1. zinc-blende Al0.75Sc0.25N doped with 18.8% Ca on the cation sublattice and compensated by 6.25% vacancies on the N sublattice, zero pressure, one Al27Sc12Ca9N45 SQS: r²SCAN+rVV10 (remark: not checked against measurements) a lattice parameter 4.630 Å
2. amorphous In-Ga-Zn-O (In:Ga:Zn = 4:2:3), O atom (bonded to 1 In and 2 Ga at 1.84 to 2.09 Å), defect-free, melt-quenched sample 6: HSE06 on r²SCAN geometries (remark: such values missed their lab check; a learned potential made the glass) ¹⁷O quadrupole coupling C_Q (eQV_zz/h) 5.40 MHz
3. gas-phase reaction Mg(CF3)2 → Mg(CF3) + CF3: a collision-limit estimate on CCSD(T)//PBE0-D3(BJ) (remark: not checked against measurements) upper-bound log10 k(p→∞) at 200 °C, with k in s⁻¹ -11.1, upper-bound log10 k(p→∞) at 300 °C, with k in s⁻¹ -5.9, upper-bound log10 k(p→∞) at 400 °C, with k in s⁻¹ -2.3
4. HF-mediated hydrolytic cleavage of the Si–Si bond of the silicon model cluster Si(SiH3)(OH)2-SiH3 in water, 3 additional explicit water molecules, 1 M etchant, direct pathway without adduct formation: ωB97M-V/SMD//B3LYP-D4 (remark: this method missed its lab check) ΔE_el(separated reactants → reactant complex) -41.1 kJ/mol, electronic energy of the first transition state relative to the separated reactants (Si-O forms, Si-Si breaks and H transfer) 37.2 kJ/mol, ΔE_elec(separated reactants → IM, bond cleaved, new group on the centre) 35.1 kJ/mol, ΔE(TS2, 2 H transfers) relative to separated reactants 46.2 kJ/mol, relative electronic energy of the product complex (separated reactants set to zero) -138.1 kJ/mol